{"formula": "GeC", "sg": "R-3m", "case": "-1.2% uniaxial strain along [0001]", "xc": "PBEsol", "harmonic mean of the directional hole effective masses [m_0]": 0.308, "Hill-averaged shear modulus GH [GPa]": 135.7, "Young's modulus E in the Hill approximation [GPa]": 322.3, "single-crystal elastic constant C11 [GPa]": 387.3, "single-crystal elastic constant C12 [GPa]": 71.76}
{"formula": "scheelite ZrGeO4", "xc": "SCAN", "remark": "doubtful", "harmonic mean of the directional hole effective masses [m_0]": 1.472}
{"formula": "tetragonal TiSi2C3", "sg": "I-4m2, no. 119", "xc": "PBEsol", "harmonic mean of the directional hole effective masses [m_0]": 0.713, "Hill-averaged shear modulus GH [GPa]": 81.79, "Young's modulus E in the Hill approximation [GPa]": 215.9, "single-crystal elastic constant C11 [GPa]": 407.1, "single-crystal elastic constant C12 [GPa]": 49.04}
{"formula": "zinc-blende InP", "sg": "F-43m", "xc": "revPBE", "harmonic mean of the directional hole effective masses [m_0]": 0.087, "observed": "hole mass = 0.4 m_e (298 K)"}
{"formula": "hexagonal sodium indium oxide (NaInO2)", "sg": "P63/mmc, no. 194", "xc": "r2SCAN", "remark": "doubtful", "harmonic mean of the directional hole effective masses [m_0]": 2.024}
{"formula": "wurtzite CdS", "xc": "SCAN", "harmonic mean of the directional hole effective masses [m_0]": 0.391, "observed": "hole mass = 0.8 m_e (density-of-states)"}
{"formula": "B3 AlAs", "case": "-0.8% isotropic strain within the (111) plane", "xc": "PBE+D3", "harmonic mean of the directional hole effective masses [m_0]": 0.237, "strain energy [meV per atom]": 1.503, "mean in-plane stress (negative in compression) [GPa]": -1.296}
{"formula": "cubic thallium chloride (TlCl)", "sg": "Fm-3m, no. 225", "xc": "PBEsol", "harmonic mean of the directional hole effective masses [m_0]": 0.411, "observed": "TlCl (CsCl structure, Pm-3m): hole mass = 0.98 m_e (along perpendicular, polaron mass, X point)"}